## O5 Pb2 Pu1 (space group C2/m, #12)
DFT (r2SCAN) results
heat of formation: -1.98 eV per atom

## Cu1 Pd2 Zn8 (space group P-1, #2)
DFT (r2SCAN) results
heat of formation: -0.27 eV per atom

## Bi1 Mn1 Rb1 Se3 (space group P2_1/m, #11)
r2SCAN+rVV10 results
heat of formation: -0.92 eV per atom

## Cl4 H2 O2 Rb2 Se1 (space group Cmc2_1, #36)
DFT (r2SCAN) results
heat of formation: -1.34 eV per atom

## Mg1 Ni2 O4 (space group Pmmn, #59)
r2SCAN+U results
heat of formation: -1.49 eV per atom

## GdUH2I4 (space group P-6m2)
r2SCAN+rVV10 results
heat of formation: -1.21 eV per atom

## TlInAt2 (space group R-3m)
r2SCAN+rVV10 results
heat of formation: -0.45 eV per atom

## Sc2ZnAl3 (space group Fmmm)
DFT (r2SCAN) results
heat of formation: -0.49 eV per atom

## Mn1 Si1 (space group P2_1/c, #14)
DFT (r2SCAN) results
heat of formation: -0.24 eV per atom
measured: Mn1 Si1 (P213): formation enthalpy -60.2 kJ/mol

## CsTl(SeH)2 (space group I4/m)
r2SCAN+rVV10 results
heat of formation: -0.55 eV per atom

## NaLiTeS3 (space group P21/m)
DFT (r2SCAN) results
heat of formation: -0.73 eV per atom

## Ba3 Bi2 O9 Ru1 (space group P-3c1, #165)
DFT (r2SCAN) results
heat of formation: -2.01 eV per atom

## CsLuAgSe3 (space group Cmcm)
r2SCAN+rVV10 results
heat of formation: -1.28 eV per atom

## Ag1 Au4 Ga2 La1 (space group R-3m, #166)
DFT (r2SCAN) results
heat of formation: -0.42 eV per atom

## ordered NiPtGe0.5Si0.5 (space group P4mm, #99)
DFT (r2SCAN) results
heat of formation: -0.51 eV per atom

## Ga1 Hf1 V1 (space group I4/mmm, #139)
DFT (r2SCAN) results
heat of formation: -0.42 eV per atom

## Ba2 Bi1 K1 O5 (space group Immm, #71)
DFT (r2SCAN) results
heat of formation: -2.05 eV per atom

## ScPd6Ge (space group Amm2)
DFT (r2SCAN) results
heat of formation: -0.58 eV per atom

## Cr1 Ga1 Ir1 O6 (space group P4_2nm, #102)
r2SCAN+U results
heat of formation: -1.65 eV per atom

## Er1 O8 Rb1 S2 (space group P-3, #147)
DFT (r2SCAN) results
heat of formation: -2.27 eV per atom

## Ce3 Na1 Rb3 S8 (space group R-3m, #166)
r2SCAN+rVV10 results
heat of formation: -1.81 eV per atom

## Hf1 Ir1 Nb1 Ta1 (space group F-43m, #216)
DFT (r2SCAN) results
heat of formation: -0.48 eV per atom

## La1 Re2 Si2 (space group Imma, #74)
DFT (r2SCAN) results
heat of formation: -0.59 eV per atom

## Co3 La1 Si2 (space group P6/mmm, #191)
DFT (r2SCAN) results
heat of formation: -0.47 eV per atom

## Hg1 S2 V1 (space group Pmc2_1, #26)
DFT (r2SCAN) results
heat of formation: -0.80 eV per atom

## O6 Sr3 Y2 (space group I4/mmm, #139)
DFT (r2SCAN) results
heat of formation: -3.21 eV per atom

## Co1 O5 Ru1 Sr1 (space group C2/c, #15)
r2SCAN+U results
heat of formation: -1.77 eV per atom

## Nd1 Zn3 (space group Pnma, #62)
DFT (r2SCAN) results
heat of formation: -0.38 eV per atom

## Ir1 K4 Rh3 S8 (space group R-3m, #166)
DFT (r2SCAN) results
heat of formation: -0.93 eV per atom

## C6H7ClN2O2 (space group P-1, #2)
r2SCAN+rVV10 results
heat of formation: -0.42 eV per atom

## CuGa5 (space group I4/mcm)
DFT (r2SCAN) results
heat of formation: 0.03 eV per atom

## In5 Ir1 Pu1 (space group P4/mmm, #123)
DFT (r2SCAN) results
heat of formation: -0.45 eV per atom